Computed values

* interstitial H near the interface of SiO2 on the polar faces of Al0.25Ga0.75N, 3.6 Å into the amorphous SiO2 from interface 2, the N face, (000-1), of Al0.25Ga0.75N against SiO2, bonded to 1 O at charge +1, bonded to 1 Ga at charge -1: HSE (remark: one site in one model; shallow levels aren't counted; includes a wider rearrangement of the stack) stable charge state at the VBM of Al0.25Ga0.75N 1 e, stable defect charge state at E_F = E_C of Al0.25Ga0.75N -1 e
* near-interfacial nitrogen vacancy in the Al2O3/Al0.25Ga0.75N(0001) system, 6.1 Å into the Al0.25Ga0.75N from interface 2 (N-face (000-1) Al0.25Ga0.75N against Al2O3), site bonded to 4 Ga: HISS (remark: one site in one model; shallow levels aren't counted) stable charge state at the VBM of Al0.25Ga0.75N 3 e, stable defect charge state at E_F = E_C of Al0.25Ga0.75N -1 e